First-principles data

Within r2SCAN+rVV10, ZrRuSe (F-43m) is found to have a calculated bandgap of 0.1 eV. LiCuH2 (R-3m) was studied in r2SCAN, where its elastic shear modulus equals 22 GPa and its elastic modulus equals 55 GPa. Within r2SCAN, ZnSiAsP (I2_12_12_1) is found to have a lattice contribution to the thermal conductivity along a at 300 K (Boltzmann transport, r2SCAN functional) of 20.62 W/mK, a b-axis κl at T = 300 K obtained by solving the BTE with the r²SCAN functional of 20.12 W/mK, a phonon thermal conductivity along the c axis at 300 K from r2SCAN Boltzmann transport calculations of 19.06 W/mK, a phonon mean free path at 50% cumulative lattice thermal conductivity at 300 K (BTE, r2SCAN) of 302.5 nm, a lattice contribution to the thermal conductivity at 300 K (directional average, single isotope per element, r2SCAN + BTE) of 20.62 W/mK and a four-phonon contribution to the total scattering rate of heat-carrying phonons at 300 K (BTE, r2SCAN) of 6.4 %. Within PBEsol, BeAlCrSe4 (Imma) is found to have a calculated bandgap of 0.7 eV. Within HSE06, KSbO2 (Pbcm) is found to have a calculated direct gap Eg^dir of 3.75 eV. Within r2SCAN+rVV10, LiTi4Ru6SnSb3 (R3m) (without spin polarization) is found to have a D_calc of 8.99 g/cm3 and a cohesive energy (E_coh) of 5.47 eV/atom. Within PBEsol, Mg2CoB6 (Pmma) is found to have a net spin moment of 0.0 μ_B/atom. Within r2SCAN, Y4Si3H4Br4F10 (P-1) is found to have a calculated EP at the smallest direct gap of 4.91 eV. LiAu4 (I4/m) was studied in phonons alone in r2SCAN, at 300 K, where its electron mean free path λ at 300 K (r2SCAN) equals 18.4 nm. Within r2SCAN, CsK4Ba (P-3m1) is found to have a r.m.s. velocity on the Fermi surface of 5.26 10⁵ m/s, an ωp,a of 3.17 eV, a b-axis plasma frequency of 3.17 eV and an intraband plasma frequency for c-axis polarisation of 2.74 eV. Sr4Mg8In3Ga3Al2N16 (Pm) was studied in r2SCAN, where its elastic shear modulus equals 64 GPa and its elastic modulus equals 163 GPa. RuO4 (C2/c) was studied in HSE06, where its calculated bandgap equals 3.5 eV.